Calculated properties

Calculations on an O atom (bonded to 2 In and 1 Ga; 2.86 Å from the defect) at an O vacancy holding one H (charge +1; as H on metal; the missing O was bonded to 2 In and 1 Ga; nearest metals In at 2.0 Å, Ga at 2.0 Å, In at 2.1 Å, Ga at 3.0 Å and In at 3.5 Å) in reduced-density amorphous InGaZnO4 (ρ = 5.24 g cm⁻³) with r2SCAN meta-GGA (remark: such values missed their lab check; a learned potential made the glass) yield a ¹⁷O C_Q of 3.27 MHz and a η (EFG) of 0.09.